DFT-PBEsol gives AuPdTi6 in Pm-3 a resistivity ρ at 300 K of 46 micro-ohm cm. DFT-r2SCAN gives Au4CuY in R3m a resistivity ρ at 300 K of 73 micro-ohm cm. DFT-PBEsol predicts that B2NbTi2 in P4/mbm (with the lattice vectors of Ti2VB2) has a resistivity ρ at 300 K of 26 micro-ohm cm. DFT-PBEsol predicts that AlCa2O4 in I4/mmm has a resistivity ρ at 300 K of 81 micro-ohm cm.